Computed values

Within ωB97M-V/SMD//B3LYP-D4 with no outer waters, the conversion of aqueous [Pb(H2O)6]²⁺ to [Pb(C6H4N3)(H2O)5]⁺ by uptake of C6H4N3⁻ and loss of H2O (ligand, in any protonation state: benzotriazole) (remark: this method missed its lab check; the method's mean absolute error on like measurements is 8.1 log units) is found to have a decadic logarithm of the complexation constant at 25 °C of 4.8 and a standard molar Gibbs energy of reaction at 25 °C of -27.4 kJ mol⁻¹.

Within ωB97M-V/SMD//B3LYP-D4 with no outer waters, the aqueous equilibrium [Fe(H2O)6]³⁺ + H2P2O7²⁻ ⇌ [Fe(H2P2O7)(H2O)4]⁺ + 2 H2O (ligand, in any protonation state: pyrophosphate) (remark: this method missed its lab check; the method's mean absolute error on like measurements is 8.1 log units) is found to have a decadic logarithm of the complexation constant at 25 °C of 23.6 and a standard molar Gibbs energy of reaction at 25 °C of -134.6 kJ mol⁻¹.

Within ωB97M-V/SMD//B3LYP-D4 with 12 explicit outer waters, the aqueous equilibrium [Cu(C3H4N2)(H2O)2]⁺ + C3H4N2 ⇌ [Cu(C3H4N2)2]⁺ + 2 H2O (ligand, in any protonation state: imidazole) (remark: this method missed its lab check; the method's mean absolute error on like measurements is 1.8 log units; a structure keeps a stray imaginary mode) is found to have a decadic logarithm of the complexation constant at 25 °C of 5.5 and a standard molar Gibbs energy of reaction at 25 °C of -31.6 kJ mol⁻¹.

Within ωB97M-V/SMD//B3LYP-D4 with 12 explicit outer waters, [Cu(H2O)6]²⁺(aq) + C6H5N3(aq) ⇌ [Cu(C6H5N3)(H2O)5]²⁺(aq) + H2O (ligand, in any protonation state: benzotriazole) (remark: this method missed its lab check; the method's mean absolute error on like measurements is 1.8 log units) is found to have a decadic logarithm of the complexation constant at 25 °C of 2.4 and a standard molar Gibbs energy of reaction at 25 °C of -13.8 kJ mol⁻¹.